compound; space group; case; theory; remark; highest zone-center phonon [cm⁻¹]
orthorhombic TaTi3C4; Cmmm; -; DFT (PBEsol); without LO-TO splitting; 769
L12 HfPt3; -; -2.25% equibiaxial strain in (001), other strain components zero; DFT-LDA; without LO-TO splitting; 200
MgIr2ZnGa2; P-3m1; -; DFT (PBEsol); without LO-TO splitting; 312
Ga5PAs3Sb; R3m; +2.25% uniaxial strain along [11-20]; r2SCAN meta-GGA; without LO-TO splitting; 356
cubic MgYPdAg; F-43m; -; SevenNet-0 (machine-learned potential); without LO-TO splitting; 198
BaMn2PAs; I4mm; -; SevenNet-0 (machine-learned potential); without LO-TO splitting; 315
TaIn3; I4/mmm; -; PET-OMat-S (machine-learned potential); without LO-TO splitting; 157
cubic TiRu3; Pm-3m; -; PET-OMat-S (machine-learned potential); without LO-TO splitting; 223
rhombohedral Ga5PAsSb3; R3m; +1.5% strain applied along the [11-20] axis; PET-OMat-S (machine-learned potential); without LO-TO splitting; 327
TiNiCoAl; F-43m; at 8 GPa; SevenNet-l3i5 (machine-learned potential); without LO-TO splitting; 273
orthorhombic Bi2GeO5; Cmc2_1; under biaxial strain of +0.75% in the (100) plane; DFT (PBEsol); without LO-TO splitting; 800
tetragonal BaMgAsBr; P4/nmm; -; PET-MAD-S 1.6 (machine-learned potential); without LO-TO splitting; 278
cubic SnAgGe; F-43m; -; DFT-LDA; without LO-TO splitting; 140
tetragonal SrCu2S2; I4/mmm; -; r2SCAN meta-GGA; without LO-TO splitting; 305
MgHfIrAl; F-43m; on the lattice of MgHfIrGa; r2SCAN meta-GGA; without LO-TO splitting; 334
tetragonal Sc4IrZn3; P4/mmm; -; DFT (PBEsol); without LO-TO splitting; 265
CaPN; P21/m; -; PET-OMAD-S (machine-learned potential); without LO-TO splitting; 960
rhombohedral Hg5S3SeTe; R3m; -; Stillinger-Weber (force field); without LO-TO splitting; 340
orthorhombic NiGe; Pnma; -2% biaxial strain in the (001) plane; r2SCAN meta-GGA; without LO-TO splitting; 291
Heusler TaRu2Al; -; -; DFT (PBEsol); without LO-TO splitting; 306
monoclinic Ga2TeS4; C2/m; -; r2SCAN+D3(BJ); without LO-TO splitting; 408
monoclinic palladium(II) selenite; P2_1/m; under biaxial strain of -2.4% in the (001) plane; r2SCAN+rVV10; without LO-TO splitting; 773
orthorhombic MoPt3; Pmmm; -; HSE06 hybrid DFT; without LO-TO splitting; 200
monoclinic CaMg3O2S2; C2; -; SevenNet-l3i5+D3(BJ) (machine-learned potential); without LO-TO splitting; 526
AlGeO3; P-31m; at 10 GPa; r2SCAN meta-GGA; without LO-TO splitting; 868
Zn2SSe; I-42d; +0.5% biaxial strain in the (110) plane; Stillinger-Weber (force field); without LO-TO splitting; 441
monoclinic V4Cr2N3; C2; -; r2SCAN meta-GGA; without LO-TO splitting; 682
GeSSe; Pmn21; -; r2SCAN+D3(BJ); without LO-TO splitting; 369
cubic Pd3In; Pm-3m; -; PET-MAD-S 1.6 (machine-learned potential); without LO-TO splitting; 194
orthorhombic InGaS3; Cmc2_1; under biaxial strain of +0.75% in the (010) plane; PET-OMat-S+D3(BJ) (machine-learned potential); without LO-TO splitting; 372
tetragonal BeCu2SnTe4; I-42m; -; r2SCAN meta-GGA; without LO-TO splitting; 457
tetragonal cadmium indium oxide; P-42m; -; B3LYP; without LO-TO splitting; 607